Simulation summary

crystal & symmetry & system & method & remark & result \\
\hline
In$_{3}$AlPNSb$_{2}$ & Pmm2, orthorhombic & superlattice period 1 + 1 & revTPSS & doubtful: it includes the strain energy of another functional's geometry & ΔH$_{f}$ 0.05 eV atom⁻¹ \\
bismuth(III) telluride (Bi$_{2}$Te$_{3}$) & - & free-standing 2D crystal & LDA & - & ΔH$_{f}$ -0.15 eV atom⁻¹ \\
MoSeTe & - & sheet, two layers, parallel, Se over Te & HSE06 & doubtful & ionization potential 4.52 eV \\
HfSTe & - & free-standing 2D crystal & optB86b-vdW & doubtful: it includes the strain energy of another functional's geometry & ΔH$_{f}$ -1.18 eV atom⁻¹ \\
Pd2SiGe & Pmc21 & 3 + 3 superlattice & PBEsol & - & ΔH$_{f}$ -0.57 eV atom⁻¹ \\
calcium diantimonide (CaSb$_{2}$) & Cmcm, orthorhombic & - & MACE-MPA-0 (machine-learned potential) & - & mean atomic volume 28.9 Å³ per atom \\
CoNiGeSi & Pm, monoclinic & superlattice period 1 + 1 & PBE & - & ΔH$_{f}$ -0.39 eV atom⁻¹ \\
Mn$_{2}$CuCoSn$_{2}$ & P$\bar{6}$m2, hexagonal & - & PBE & - & ΔH$_{f}$ 0.07 eV atom⁻¹ \\